{"formula": "Si(110) with a single hydrogen atom chemisorbed on each first-layer silicon atom", "case": "etch step (*Si)(*SiH)2SiF + H2O(g) → (*Si)(*SiH)SiF(OH) + *SiH2 (H2O breaking the Si-Si chain bond), simulation cell of 1.25 nm²", "xc": "r2SCAN+rVV10", "change in the cell's outward dipole (at the transition state, from the surface before the step) [e Å]": 0.11, "Hirshfeld charge of the reacting O atom (at the transition state) [e]": -0.18, "Hirshfeld charge of the reacting H atom (at the transition state) [e]": 0.04, "change in the cell's outward dipole (with the products adsorbed, from the surface before the step) [e Å]": 0.17}